Calculated properties

Compound & Symmetry & Case & Theory & Remark & Result \\
\hline
delafossite PtCoO2 & - & Ca substituting for Pt (CaPt), 7.69% Ca doping & BLYP & - & N(E) within ~0.4 eV of EF 0.208 states/eV per atom \\
Pt2CuZn & No. 166 & neutral vacancy on the Cu sublattice (VCu), supercell of 36 atoms & HSE06 hybrid DFT & - & N(E) within ~0.4 eV of EF 0.382 states/eV per atom \\
TaW3Al12 & No. 71 & - & GGA-PBEsol & - & N(E) within ~0.4 eV of EF 0.489 states/eV per atom; formation energy referenced to the I4/mmm phases of TaAl3 and WAl3 -4.917 meV per atom \\
ZrSnSe4 & - & Ga substituting for Sn (GaSn) in a sheet, 16.7% Ga doping & GGA-PBEsol & - & N(E) within ~0.4 eV of EF 0.299 states/eV per atom \\
V2GaC MAX phase & - & Ni substituting for Ga (Ni(Ga)), substituted fraction x = 1/8 & r2SCAN meta-GGA & - & N(E) within ~0.4 eV of EF 0.577 states/eV per atom \\
Nb6MoCr & I4/mmm & Cu substituting for Cr, 1 in 4 & HSE06 hybrid DFT & - & N(E) within ~0.4 eV of EF 0.818 states/eV per atom \\
AgNbS3 & No. 63 & - & DFT-LDA & - & N(E) within ~0.4 eV of EF 0.108 states/eV per atom \\
YCu6Ge2 & P4/mmm & neutral Y vacancy, 36-atom cell & GGA-PBEsol & - & N(E) within ~0.4 eV of EF 0.345 states/eV per atom \\
Nb3Zn & Pm-3n & neutral Nb vacancy, 32-atom cell & r2SCAN meta-GGA & - & N(E) within ~0.4 eV of EF 1.077 states/eV per atom \\
Ir2PtCuAl8 & No. 89 & neutral vacancy on the Ir sublattice (VIr) (next to 8 Al and 2 Cu), supercell of 24 atoms & r2SCAN meta-GGA & - & N(E) within ~0.4 eV of EF 0.375 states/eV per atom \\
Sc2ZnAl3 & No. 25 & Li substituting for Zn (LiZn), 25% Li doping & GGA-PBEsol & - & N(E) within ~0.4 eV of EF 0.553 states/eV per atom \\
9R-barium ruthenate & - & Sr substituting for Ba (SrBa) (site 2 of 2), substituted fraction x = 1/6 & AM05 & - & N(E) within ~0.4 eV of EF 0.601 states/eV per atom \\
Ba2MgAg3Zn4 & No. 115 & neutral antisite Ag on the Zn sublattice (AgZn) (site 2 of 3), supercell of 30 atoms & GGA-PBEsol & - & N(E) within ~0.4 eV of EF 0.544 states/eV per atom \\
AuSn5Sb4 & I4/mmm & - & BEEF-vdW & - & N(E) within ~0.4 eV of EF 0.504 states/eV per atom \\
Pd6CuGa & No. 123 & - & r²SCAN+rVV10 & - & N(E) within ~0.4 eV of EF 0.831 states/eV per atom \\
BaPt3Cu2 & No. 191 & La substituting for Ba (LaBa), substituted fraction x = 1/6 & HSE06 hybrid DFT & - & N(E) within ~0.4 eV of EF 0.228 states/eV per atom \\
Li2MgIn & No. 225 & Na substituting for Li (NaLi), substituted fraction x = 1/16 & r2SCAN meta-GGA & - & N(E) within ~0.4 eV of EF 0.284 states/eV per atom \\
Ti2Co3Ni & No. 166 & Mo substituting for Ti (MoTi), substituted fraction x = 1/8 & r2SCAN meta-GGA & doubtful: the cells may be in different spin or electronic states, so their differences needn't come from the stated change & N(E) within ~0.4 eV of EF 0.945 states/eV per atom \\
TaCr2 & Fd-3m & Sn substituting for Ta, 1 in 8 & r2SCAN meta-GGA & - & N(E) within ~0.4 eV of EF 0.816 states/eV per atom \\
Rh4Ge3Si & No. 6 & - & HISS & - & N(E) within ~0.4 eV of EF 0.313 states/eV per atom \\
Mg2RhAl3 & No. 166 & Au substituting for Rh (AuRh), substituted fraction x = 1/4 & MS-PBEl & doubtful & N(E) within ~0.4 eV of EF 0.340 states/eV per atom \\
TaSn4Se10 & No. 164 & - & r²SCAN+SOC & - & N(E) within ~0.4 eV of EF 0.196 states/eV per atom \\
ScRh2NiB & No. 123 & - & r2SCAN meta-GGA & - & N(E) within ~0.4 eV of EF 0.150 states/eV per atom \\
Ir2W2PO9 & Pm & middle pair & HSE06 hybrid DFT & - & N(E) within ~0.4 eV of EF 0.206 states/eV per atom \\
Pd3TeS2 & No. 155 & - & MS-PBEl & - & N(E) within ~0.4 eV of EF 0.553 states/eV per atom \\
Pd7BiAs2 & Fmmm & - & r2SCAN meta-GGA & - & N(E) within ~0.4 eV of EF 0.444 states/eV per atom \\
RuRhCo & No. 156 & Pd substituting for Rh (PdRh), substituted fraction x = 1/9 & r2SCAN meta-GGA & - & N(E) within ~0.4 eV of EF 1.128 states/eV per atom; spin polarization around the Fermi energy -14.32 %; maximum local spin moment 1.996 μ_B \\
HfZr3Al2C2 & No. 156 & neutral native C interstitial (C(i)), supercell of 32 atoms & GGA-PBEsol & - & N(E) within ~0.4 eV of EF 0.415 states/eV per atom \\
Ti2VCN2 & No. 107 & P substituting for C (P(C)), substituted fraction x = 1/5 & GGA-PBEsol & - & N(E) within ~0.4 eV of EF 0.507 states/eV per atom \\
Hf5Si3 & No. 193 & In substituting for Hf (InHf) (15-fold site), substituted fraction x = 1/20 & GGA-PBEsol & - & N(E) within ~0.4 eV of EF 0.509 states/eV per atom \\
Fe8Al2Si & C2/m & - & r2SCAN meta-GGA & - & N(E) within ~0.4 eV of EF 0.648 states/eV per atom; spin polarization around the Fermi energy -36.65 %; maximum local spin moment 2.450 μ_B \\
Sc4AlInSe2 & No. 10 & - & r2SCAN meta-GGA & - & N(E) within ~0.4 eV of EF 0.430 states/eV per atom; formation energy referenced to the R-3m phases of Sc2InSe and Sc2AlSe 6.913 meV per atom \\